Computed values

Task: estimate the DFT-HSE06 result for the (10$\bar{1}$0) surface plane of FrMnBr$_{3}$ (P6$_{3}$/mmc) (slab thickness = 13.2 Å) (remark: not the ground state).
Answer: E$_{vac}$ − E$_{CBM}$ 1.85 eV